Calculated properties

We ran DFT (PBEsol) on Ba4Sb3 [I-43d] and found that its density of states within about 0.4 eV of the Fermi level is 0.904 states/eV per atom. We ran DFT (PBEsol) on Cu substituting for Ag in AuAg2Sn [P4/mmm] (1 in 16) and found that its density of states within about 0.4 eV of the Fermi level is 0.309 states/eV per atom. We ran DFT (r2SCAN) on Li substituting for Ni in RuRh2NiAl4 [Amm2] (1 in 4) and found that its density of states within about 0.4 eV of the Fermi level is 0.309 states/eV per atom. We ran DFT (PBEsol) on CuAg3O4 [No. 69] and found that its density of states within about 0.4 eV of the Fermi level is 0.489 states/eV per atom, its shear modulus (Hill average) is 12.66 GPa, its Young's modulus (Hill average) is 36.77 GPa, its highest zone-centre vibration of the computed cell is 520.4 cm⁻¹, its energy of mixing from AgO and CuO in the P42/mmc structure is -4.305 meV/atom and its Poisson's ratio (Hill average) is 0.452.